When GaInO<sub>3</sub> (space group R3c, #161) ((0001)-plane biaxial strain: +1.5%) is calculated with DFT-PBE, the hole mass (harmonic mean over directions) is 1.672 m_e, the energy relative to the unstrained cell is 5.432 meV/atom and the mean in-plane stress, positive in tension is 5.200 GPa.